First-principles data

According to rev-vdW-DF2, triclinic ordered P2Te0.25Se2.75 (P1, No. 1) has a mean electron mass of 0.71 electron masses.
According to PBEsol+DMFT, monoclinic Ca2RhZnO6 (C2/m, No. 12) (at 5 GPa) has a largest lasting moment of a d shell in the paramagnet of 1.611 μB and a largest instantaneous moment of a d shell of 2.115 μB.
At the mBEEF level, tetragonal Ca4Bi2O (I4/mmm, No. 139) shows an energy of formation of -1.61 eV per atom.
At the HSE06 level, monoclinic Ag4Bi (C2/m, No. 12) shows an energy of formation of 0.03 eV per atom.
At the CHGNet 0.3.0 (machine-learned potential) level, trigonal MgMoF6 (P-31c, No. 163) shows a bulk modulus of 25 GPa.
At the PET-OMat-S (machine-learned potential) level, Ca2MnS3 (C2/m) (at 2 GPa) shows a volume of 20.6 Å³ per atom.
According to r²SCAN, In3Ga2BSb6 (P3m1) has a lattice constant a of 4.395 Å, a lattice constant c of 21.72 Å, a density of 5.600 g/cm³, a mean distance to the nearest neighbour of 2.626 Å, a shortest distance from In to its first shell of neighbours of 2.764 Å and a longest distance from In to its first shell of neighbours of 2.824 Å.
At the HSE06 level, orthorhombic Sr2ZrPbO6 (Pmna, No. 53) shows a volume of 14.2 Å³ per atom.
At the GGA-PBEsol level, MoMn3Pd12 (P4/mmm) shows an energy of formation of -0.17 eV per atom.
At the GGA-PBEsol level, monoclinic Al5N3As2 (C2, No. 5) shows a volume of 14.3 Å³ per atom.
At the HSE06 level, tetragonal Cs5AuO2S (P4/mmm, No. 123) shows a computed band gap of 2.31 eV.
According to HSE06, cubic TiSn2TaO6 (Fm-3m, No. 225) (remark: doubtful: it includes the strain energy of another functional's geometry) has an energy of formation of -2.11 eV per atom.
According to r2SCAN+D3(BJ), trigonal ordered MoS0.5Se1.5 (P3m1, No. 156) (-1.5% biaxial strain in the (0001) plane) has a lowest optical phonon at the zone centre (negative if imaginary) of 27.99 cm⁻¹.
At the MN15-L level, monoclinic Hf3PtS2Se6 (P2/m, No. 10) shows a computed smallest direct gap of 0.667 eV.
According to GGA-PBEsol, monoclinic Rb2AgTlF6 (C2/m, No. 12) has a mean electron mass of 0.51 electron masses.
At the TM level, orthorhombic AgGaO2 (silver gallium oxide) (Pna21, No. 33) (remark: doubtful) shows a hole mass (harmonic mean over directions) of 4.800 m_e.
At the HISS level, tetragonal TiPt2Al (P4/mmm, No. 123) shows a density of states within about 0.2 eV of the Fermi level of 0.295 states/eV per atom, a mean Fermi velocity of 6.125 10⁵ m/s, a shear modulus (Hill average) of 100.2 GPa, a Young's modulus (Hill average) of 260.9 GPa, an elastic constant C11 of 364.3 GPa and an elastic constant C12 of 120.5 GPa.
According to r2SCAN+rVV10, monoclinic HgMnCl6 (C2/m, No. 12) has a density of 4.109 g/cm³, a mean distance to the nearest neighbour of 2.317 Å, a lattice constant a of 6.313 Å, a lattice constant b of 10.35 Å, a lattice constant c of 6.128 Å and a β of the conventional cell of 109.1 °.
According to r2SCAN+D3(BJ), orthorhombic SbPOCl8 (Pnma, No. 62) (at 1.5 GPa) has a longest distance from Sb to its first shell of neighbours of 2.389 Å and a change in volume of -9.039 %.
At the HISS level, orthorhombic Nb4Mo2Si3Ge (Amm2, No. 38) shows a density of states within about 0.4 eV of the Fermi level of 0.444 states/eV per atom.
At the WC level, orthorhombic InGaPSb (Pmmm, No. 47) shows a density of states within about 0.2 eV of the Fermi level of 0.485 states/eV per atom and a mean Fermi velocity of 8.519 10⁵ m/s.
At the rVV10 level, triclinic C16H24Cl2N2O4 (P-1, No. 2) (+2% biaxial strain in the (001) plane) shows an energy relative to the unstrained cell of 0.456 meV/atom and a mean in-plane stress, positive in tension of 0.393 GPa.
According to r²SCAN, rhombohedral In2Ga5P6Sb (R3m, No. 160) (+2.25% biaxial strain in the (0001) plane, other dimensions held) has an energy relative to the unstrained cell of 12.03 meV/atom and a mean in-plane stress, positive in tension of 3.668 GPa.
At the HSE06 level, orthorhombic Ni2AgCu5 (Pmm2, No. 25) (-3% uniaxial strain along [100]) shows a computed band gap of 0.00 eV.
According to vdW-DF-C09, monoclinic Pb5Ge4Si7 (Pm, No. 6) has a density of states within about 0.4 eV of the Fermi level of 0.226 states/eV per atom.
At the rev-vdW-DF2 level, Sn2CuO3 (Pmmn) shows an energy of formation of -1.12 eV per atom.
According to BEEF-vdW, KGaSiS4 (I-4) has an energy of formation of -0.94 eV per atom.
According to TM, hexagonal YAl2Ga6 (P6/mmm, No. 191) (remark: doubtful: it includes the strain energy of another functional's geometry) has an energy of formation of -0.15 eV per atom.
According to SevenNet-0 (machine-learned potential), Y3Co7Pt2 (R-3m) has an energy of formation of -0.34 eV per atom.
According to HSE06, InSb4S7 (P-3m1) (remark: doubtful: it includes the strain energy of another functional's geometry) has an energy of formation of -0.17 eV per atom.
According to HSE06+D3(BJ), triclinic C6H12N4O8Ge (P-1, No. 2) (remark: doubtful: the cell isn't fully relaxed; without LO-TO splitting) has a top optical phonon of 3382 cm⁻¹.
According to HSE06, rhombohedral LaKSeTe (R3m, No. 160) has an energy of formation of -1.86 eV per atom.